Crystal & Symmetry & Case & Functional & Remark & Result \\
\hline
θ-Al2O3 & C2/m, no. 12 & pair made of a F-on-O substitution and a Ga-on-Al substitution, charge state 0, S = 1/2, at the Al site coordinated by 4 O (average distance 1.77 Å) and the O site coordinated by 3 Al (average distance 1.83 Å), approximately Cs symmetry & r²SCAN on HSE06 geometries & this charge is never the stable one & spin population summed over all Al atoms 0.06 electrons; spin population summed over all F atoms 0.12 electrons; spin population summed over all Ga atoms 0.45 electrons; spin population summed over all O atoms 0.37 electrons \\
wurtzite AlN & - & pair made of a N interstitial and a N interstitial, q = -1, S = 1/2, approximately C1 symmetry & PBEsol on HSE06 geometries & - & spin population summed over all Al atoms 0.11 electrons; spin population summed over all N atoms 0.89 electrons \\